We ran r2SCAN on Au12Ba (space group Fm-3c) and found that its bulk elastic modulus is 112 GPa. When MgTa3N4 (space group P63/mmc) is calculated with r2SCAN, the bulk elastic modulus is 293 GPa.